Computed values

We ran the RPA on the volume (on r²SCAN's orbitals) on cubic LiTcO4 (F-43m) and found that its V_0 (RPA) is 24.92 Å³ per atom.
When the (010) facet of triclinic BiSbCl8 (P-1) is calculated with r²SCAN+rVV10 (remark: may be polar), the E_surf is 0.17 J/m2.
When Ba3RhNb4O15 (P4/mbm) is calculated with DFT (r2SCAN), the bulk modulus B is 164 GPa.
When the (001) facet of monoclinic YPdF7 (P2_1) is calculated with DFT (r2SCAN), the E_surf is 0.26 J/m2.